Calculated properties

| Compound | Space group | System | Functional | Remark | Result | measured |
|---|---|---|---|---|---|---|
| NbMo2 intermetallic | P-3m1 | (0001) biaxial strain, ε = +2.4% | DFT (r2SCAN) | - | volume per atom 17 Å3/atom | - |
| SiGe | P-6m2 | +2% uniaxial strain along [11-20] | GFN1-xTB (tight binding) | - | volume per atom 23 Å3/atom | - |
| NbV4Si3 (niobium vanadium silicide) | I4/mcm | (001) biaxial strain, ε = +1.2% | DFT (r2SCAN) | - | volume per atom 14 Å3/atom | - |
| Hf2Zr2N3 | R3m | -2.25% biaxial strain in the (10-10) plane, other dimensions held | PET-OMAD-S (machine-learned potential) | - | strain energy 20.50 meV/atom; ⟨σ∥⟩ (tension positive) -11.73 GPa | - |
| Ge3SiO8 | C2/m | +2% uniaxial strain along [001], other dimensions held | DFT (r2SCAN) | - | mean nearest-neighbour distance 1.831 Å; shortest Ge nearest-neighbour distance 1.858 Å; longest Ge bond length in the first coordination shell 1.940 Å | - |
| hexagonal Y2O2S | - | - | DFT-PBE | - | theoretical density 4.842 g/cm3; mean nearest-neighbour distance 2.394 Å; unit cell dimension a 3.804 Å; unit-cell parameter c 6.619 Å; average of the 4 shortest interatomic distances from the Y site 2.278 Å | density = 4.86 g/cm³ (trigonal, 293 K), a = 3.78, c = 6.56 Å (La2O3 type) |
| schreibersite (Fe3P) | - | uniaxially strained by -1% along [001] | DFT-PBEsol | - | volume per atom 11 Å3/atom | - |
| ordered In0.8Al0.2N | I4/mmm | - | SevenNet-0 (machine-learned potential) | - | bulk modulus B0 178 GPa | - |
| GeSb2Se4 | - | sheet, +2.4% biaxial strain in its plane | rev-vdW-DF2 | doubtful | work function 5.9 eV | - |
| SnReS4 (tin rhenium sulfide) | P3m1 | - | DFT (LDA) | - | total magnetic moment per atom 0.1 μB/atom | - |
| TiNb3Ru4 intermetallic | Cmmm | uniaxially strained by -1% along [100] | DFT-PBE | - | electronic DOS in a window of about ±0.2 eV centered on the Fermi energy 1.047 states/eV per atom; strain energy 0.910 meV/atom; σ_uniaxial (tensile > 0) -1.772 GPa | - |
| In3GaSe4 | - | sheet, +2% biaxial strain in its plane | HSE06@PBE | - | theoretical band gap Eg 2.0 eV | - |
| ordered W0.5Mo0.5STe | P-6m2 | (0001) biaxial strain, ε = -1.6% | r2SCAN+rVV10 | - | volume per atom 21 Å3/atom | - |
| ordered Mg0.5Zn0.5In2O4 | F-43m | (001) biaxial strain, ε = -1% | DFT-PBE | - | volume per atom 13 Å3/atom | - |
| KZnErH6 (potassium zinc erbium hydride) | P3m1 | - | DFT-PBEsol | not the ground state; doubtful | unit-cell parameter c 4.029 Å | - |
| cubic antiperovskite Ni3ZnN | - | - | DFT-PBE | - | electronic DOS in a window of about ±0.2 eV centered on the Fermi energy 0.675 states/eV per atom | - |